Compound	Symmetry	Method	Result
SiHClF6	P1	r²SCAN+D4	cell volume per atom 16.5 A^3/atom
orthorhombic Rb2InBrCl2	Immm	DFT (r2SCAN)	cell volume per atom 36.4 A^3/atom
orthorhombic SrLa2O4	Pnma	DD-r²SCANH with spin-orbit coupling	theoretical bandgap energy 5.60 eV
orthorhombic CaNiSi	Pnma	DFT (r2SCAN)	width of the hyperbolic energy window 0.00 eV; C* (CIE L*C*h) 4; L* value 68; a* 1; b* -3; lowest principal plasma energy 3.37 eV
NaCa4Be5Si5	P-6m2	DFT (r2SCAN)	logarithmic moment ω_log of the Eliashberg spectral function at the r2SCAN level 35.4 meV; λ_L (clean limit, r2SCAN) 84 nm; clean-limit coherence length (r2SCAN) 3210 nm; relative spread of the superconducting gap Δ_k across the Fermi surface in r2SCAN 139 %; λ⟨ω²⟩ (r2SCAN) 736 meV²
rhombohedral Li2Mg2HgCd5	R-3m	DFT (r2SCAN)	E_f -0.16 eV/atom
L12 LuAl3	Pm-3m	DFT (r2SCAN)	E_f -0.45 eV/atom
α-V2O5	Pmmn	DFT (r2SCAN)	mean refractive index change per unit pressure 47.97 10⁻³ per GPa; max. stress optical coefficient (SOC) 23.13 per TPa; maximum M_2 (longitudinal acoustic mode) 139.34 10⁻¹⁵ s³/kg; largest Brillouin scattering figure of merit n⁷p²/ρv 1619.2 10⁻⁹ m² s/kg